Formula, Space group, Case, Theory, Remark, Result, lab value
ScGe3O6H3, #160, -, WC, doubtful, hole mass (harmonic mean over directions) 3.863 m_e, -
SnSi5C6, R3, "-3% uniaxial strain along [0001], other dimensions held", GFN1-xTB (tight binding), -, "hole mass (harmonic mean over directions) 0.920 m_e; energy relative to the unstrained cell 14.71 meV/atom; uniaxial stress, positive in tension -13.83 GPa", -
Sb4SSe3Te2, #160, -, rev-vdW-DF2, doubtful: the gap is so narrow that the bands may be inverted, hole mass (harmonic mean over directions) 0.510 m_e, -
hexagonal ZnTe, #186, -3% biaxial strain in the (11-20) plane, AM05, -, hole mass (harmonic mean over directions) 0.253 m_e, unstrained ZnTe (phase not stated): hole mass 0.6 m_e (weighted average)
Mg8SeTe7, #42, +0.75% biaxial strain in the (100) plane, WC, -, hole mass (harmonic mean over directions) 0.708 m_e, -
MgHgZn2Te4, #40, -, LDA, -, hole mass (harmonic mean over directions) 0.143 m_e, -
InSiGe2C3N, #6, on the lattice of GaSiGe2C3N, PBEsol, -, hole mass (harmonic mean over directions) 0.585 m_e, -
C2As2F12N2Te4, #14, at 1 GPa, MS0, doubtful, hole mass (harmonic mean over directions) 4.083 m_e, -
BaLaNiSbO6, #8, at 4 GPa, PBEsol, doubtful, hole mass (harmonic mean over directions) 1.513 m_e, -
GeTiO3, #38, -, MS2, -, hole mass (harmonic mean over directions) 0.665 m_e, -
GaAl4P4As, #160, +3.6% shear strain between [0001] and [11-20], mBJ, -, hole mass (harmonic mean over directions) 0.411 m_e; median energy of the optical transitions 5.351 eV, -
KH2PO3S, #8, +1% biaxial strain in the (001) plane, LAK, -, "hole mass (harmonic mean over directions) 6.169 m_e; energy relative to the unstrained cell 0.338 meV/atom; mean in-plane stress, positive in tension 0.722 GPa", -
beta-quartz SiO2, -, "+1.6% uniaxial strain along [0001], other dimensions held", r2SCAN, doubtful, hole mass (harmonic mean over directions) 2.591 m_e, -
Ba2SrCaS4, #10, -, GLLB-SC, -, hole mass (harmonic mean over directions) 0.766 m_e, -
C30H36Br2N2O4, #2, at 0.5 GPa, HISS, doubtful, hole mass (harmonic mean over directions) 2.222 m_e, -
BaSiV2O8, P-3m1, -, r2SCAN, doubtful, hole mass (harmonic mean over directions) 1.843 m_e, -